Calculations on CsH in Cmcm with r²SCAN+rVV10 yield a D_calc of 3.95 g/cm³, a formation energy with respect to competing phases of 16 meV/atom and a cohesive energy of the solid of 1.84 eV atom⁻¹. Experimentally, CsH (Fm-3m) has a cohesive energy of 82.7 kcal/mol, or 1.79 eV per atom (298 K). Experimentally, CsH (cubic, Fm-3m) has a density of 3.42 g/cm³ (298 K). With r2SCAN, we obtain for CsRuIrAs2 in Cccm a D_calc of 7.87 g/cm³, a formation energy with respect to competing phases of 6 meV/atom, a cohesive energy of the solid of 4.55 eV atom⁻¹ and a density of states at the Fermi energy of 0.16 per eV per atom. Calculations on HgWO4 in C2/c with r2SCAN yield a D_calc of 9.07 g/cm³, a formation energy with respect to competing phases of -29 meV/atom and a cohesive energy of the solid of 5.00 eV atom⁻¹. When it is measured, the density is 9.212 g/cm³ (monoclinic). With r2SCAN, we obtain for DyTl3 in Pm-3m a D_calc of 12.25 g/cm³, a formation energy with respect to competing phases of -18 meV/atom and a density of states at the Fermi energy of 0.47 per eV per atom. With r²SCAN+rVV10, we obtain for NaAlGe in P4/nmm a D_calc of 3.26 g/cm³, a formation energy with respect to competing phases of -120 meV/atom, a cohesive energy of the solid of 3.23 eV atom⁻¹ and a density of states at the Fermi energy of 0.10 per eV per atom. With r²SCAN+rVV10, we obtain for In2ZrS4Br2 in C2/m a D_calc of 4.45 g/cm³ and a cohesive energy of the solid of 4.08 eV atom⁻¹. With r²SCAN+rVV10, we obtain for PdSiSe in Pca2_1 a D_calc of 6.69 g/cm³, a formation energy with respect to competing phases of 119 meV/atom and a cohesive energy of the solid of 4.47 eV atom⁻¹. Calculations on In3Pb4 in R-3m with LDA yield a D_calc of 10.15 g/cm³ and a density of states at the Fermi energy of 0.44 per eV per atom. Calculations on SbOCl in Ama2 with r²SCAN+D4 yield a D_calc of 4.13 g/cm³. Experiment gives SbOCl (P21/c) a density of 4.31 g/cm³ (directly measured density). With r²SCAN+rVV10, we obtain for Li11Ta3O9F4 in Cm a D_calc of 5.66 g/cm³ and a formation energy with respect to competing phases of 38 meV/atom. Calculations on ZrCoSi in Pnma with r2SCAN yield a D_calc of 6.68 g/cm³, a formation energy with respect to competing phases of -37 meV/atom, a cohesive energy of the solid of 5.84 eV atom⁻¹ and a density of states at the Fermi energy of 0.45 per eV per atom. With r2SCAN, we obtain for RbAu3Te2 in P-3m1 a D_calc of 7.55 g/cm³, a formation energy with respect to competing phases of 21 meV/atom and a cohesive energy of the solid of 3.00 eV atom⁻¹. With r2SCAN, we obtain for Tb2Rh3In in R-3m a D_calc of 10.76 g/cm³, a formation energy with respect to competing phases of 79 meV/atom and a density of states at the Fermi energy of 0.51 per eV per atom. With r2SCAN, we obtain for K2ZnSnAs2 in P3m1 a D_calc of 3.91 g/cm³, a formation energy with respect to competing phases of 13 meV/atom and a cohesive energy of the solid of 2.57 eV atom⁻¹. Calculations on LiPdAgSb in F-43m with r2SCAN yield a D_calc of 8.31 g/cm³, a cohesive energy of the solid of 3.16 eV atom⁻¹ and a density of states at the Fermi energy of 0.292 per eV per atom. Calculations on Rh2B3 in P6_3/mmc with r2SCAN yield a D_calc of 8.12 g/cm³, a formation energy with respect to competing phases of 195 meV/atom, a cohesive energy of the solid of 6.04 eV atom⁻¹ and a density of states at the Fermi energy of 0.39 per eV per atom. Calculations on Ho3Sc in Pm-3m (non-spin-polarized) with r2SCAN yield a D_calc of 7.60 g/cm³ and a density of states at the Fermi energy of 1.658 per eV per atom. With r2SCAN, we obtain for Ti3Re2Ni in P-3m1 a D_calc of 10.99 g/cm³, a cohesive energy of the solid of 6.08 eV atom⁻¹ and a density of states at the Fermi energy of 0.475 per eV per atom. Calculations on RbSbBr2F2 in P2_1/m with r2SCAN yield a D_calc of 3.98 g/cm³, a formation energy with respect to competing phases of 40 meV/atom and a cohesive energy of the solid of 3.21 eV atom⁻¹. Calculations on K4HgC16 in P-3m1 with PBEsol yield a D_calc of 2.29 g/cm³ and a density of states at the Fermi energy of 0.37 per eV per atom. Calculations on Ra2IF3 in P-3m1 with r2SCAN yield a D_calc of 6.81 g/cm³, a formation energy with respect to competing phases of 19 meV/atom and a cohesive energy of the solid of 4.72 eV atom⁻¹. With r²SCAN+D4, we obtain for HgF2 in P-42_1m a D_calc of 9.43 g/cm³ and a formation energy with respect to competing phases of 17 meV/atom. Calculations on BaSnP in P4/nmm with r2SCAN yield a D_calc of 4.86 g/cm³, a formation energy with respect to competing phases of 27 meV/atom, a cohesive energy of the solid of 3.76 eV atom⁻¹ and a density of states at the Fermi energy of 0.35 per eV per atom. Calculations on NaVMoO6 in P3 (no spin) with r2SCAN yield a D_calc of 3.84 g/cm³ and a cohesive energy of the solid of 5.45 eV atom⁻¹.